Simulation summary

beryllium-doped ZrO₂ in the polar Pca2_1 phase, Be on 3.12% of cation sites with compensating V_O on 1.56% of O sites, coherent with the (001) plane of the polar phase at 0% biaxial strain, in its own most stable orientation, one SQS supercell (Zr₃₁BeO₆₃)
functional: HSE06 on r2SCAN+rVV10 geometries
remark: not checked against measurements
calculated band gap (counting any defect levels): 5.16 eV

wurtzite Zn0.67Mg0.33O with Sn on 4.17% of the cation sites and compensating vacancies on 4.17% of the cation sites, stress-free, one quasi-random Zn28Mg16Sn2O48 cell, uniform polarization reversal through the layered hexagonal structure
functional: HSE06 on r2SCAN+rVV10 geometries
calculated band gap (at the transition state): 3.26 eV

antipolar orthorhombic (Pbca) ZrO2 with Ce on 12.5% of the cation sites, clamped to the polar phase's (001) plane at -2% biaxial strain, in its own lowest orientation, one quasi-random Zr28Ce4O64 cell
functional: HSE06 on r2SCAN+rVV10 geometries
remark: not checked against measurements
calculated band gap (counting any defect levels): 4.00 eV

(Li, B)-codoped ZnO in the rocksalt structure (4.17% and 4.17% of cation sites, respectively), zero pressure, one Zn₄₄Li₂B₂O₄₈ SQS
functional: HSE06 on r2SCAN+rVV10 geometries
remark: this method missed its lab check
calculated band gap (counting any defect levels): 2.90 eV

wurtzite AlN with 16.7% Be and 16.7% Ge on the cation sublattice, zero stress, single Al₃₂Be₈Ge₈N₄₈ SQS, homogeneous polarization switching via the nonpolar h-BN-like phase
functional: HSE06 on r2SCAN+rVV10 geometries
calculated band gap (at the transition state): 3.07 eV

tetragonal polymorph of Hf₀.₅Zr₀.₅O₂ (P42/nmc) with 9.38% of its cation sites taken by Al and 9.38% by V, zero pressure, one Hf₁₃Zr₁₃Al₃V₃O₆₄ SQS
functional: HSE06 on r2SCAN+rVV10 geometries
remark: not checked against measurements; the tetragonal cell is distorted, and is tetragonal only on average
calculated band gap (counting any defect levels): 3.66 eV

indium-doped HfO₂ in the polar Pca2_1 phase, In on 6.25% of cation sites with compensating V_O on 1.56% of O sites, coherent with the (111) plane of the polar phase at 0% biaxial strain, in its own most stable orientation, one SQS supercell (Hf₃₀In₂O₆₃)
functional: r²SCAN
remark: not checked against measurements
calculated band gap (counting any defect levels): 4.01 eV

layered hexagonal AlN alloyed with In and Gd (4.17% and 4.17% of the cation sublattice, respectively), flat layers imposed, zero pressure, one Al₄₄In₂Gd₂N₄₈ SQS
functional: r²SCAN
remark: the same calculation in HSE06 missed its lab check; 4f levels left out
calculated band gap (counting any defect levels): 3.25 eV

a bilayer of H-WSTe (S-W-Te from the bottom) on H-WSTe (Te-W-S from the bottom) in AbA CbC stacking, sites lettered from the bottom, anions in capitals
functional: rev-vdW-DF2 with spin-orbit coupling
remark: not checked against measurements
calculated band gap: 0.36 eV

Zn-Si codoped zincblende Al₀.₆₇Sc₀.₃₃N with 4.17% and 4.17% of the cations replaced, respectively, zero pressure, one Al₂₈Sc₁₆Si₂Zn₂N₄₈ SQS
functional: r2SCAN+rVV10
remark: the same calculation in HSE06 missed its lab check
calculated band gap (counting any defect levels): 2.58 eV

tetragonal polymorph of Hf₀.₅Zr₀.₅O₂ (P42/nmc) with 6.25% of its cation sites taken by La and 3.12% by W, zero pressure, one Zr₁₅Hf₁₄La₂WO₆₄ SQS
functional: HSE06 on r2SCAN+rVV10 geometries
remark: not checked against measurements
calculated band gap (counting any defect levels): 4.31 eV

wurtzite GaN with 33.3% Ca and 16.7% Nb on the cation sublattice, zero pressure, one Ga₂₄Ca₁₆Nb₈N₄₈ SQS
functional: HSE06 on r2SCAN+rVV10 geometries
remark: this method missed its lab check
calculated band gap (counting any defect levels): 2.05 eV

antipolar orthorhombic (Pbca) Hf0.5Zr0.5O2 with N on 1.56% of the anion sites and F on 1.56% of the anion sites, zero pressure, one Hf₁₆Zr₁₆O₆₂NF SQS
functional: HSE06 on r2SCAN+rVV10 geometries
remark: not checked against measurements
calculated band gap (counting any defect levels): 5.06 eV

1 Sc_Mg + 1 N_O in 16-formula-unit rock-salt MgO, lowest in energy of the arrangements tried, relaxed to σij = 0, I4mm space group
functional: DD-PBE0 on r2SCAN+rVV10 geometries
remark: not checked against measurements
calculated band gap: 6.80 eV

tetragonal (P42/nmc) phase of HfO₂ doped with Lu on 6.25% of cation sites, with 1.56% of the O sites vacant for charge compensation, coherent with the (111) plane of the polar phase at 0% biaxial strain, in its own most stable orientation, one SQS supercell (Hf₃₀Lu₂O₆₃)
functional: r²SCAN
remark: not checked against measurements
calculated band gap (counting any defect levels): 4.91 eV

monoclinic (P21/c) Hf0.5Zr0.5O2 with Al on 6.25% of the cation sites and P on 6.25% of the cation sites, stress-free, one quasi-random Hf14Zr14Al2P2O64 cell
functional: r²SCAN
remark: not checked against measurements; a more distorted form of the stress-free monoclinic phase is lower
calculated band gap (counting any defect levels): 4.26 eV